DFT results

- Pb7S3Se3Te [#160]: SevenNet-0 (machine-learned potential) stiffness matrix element C44 33.22 GPa, Poisson's ratio (Hill) 0.299, longitudinal sound velocity vl (polycrystalline) 3.048 km/s, polycrystalline transverse sound velocity 1.632 km/s, θD from elastic constants 175.7 K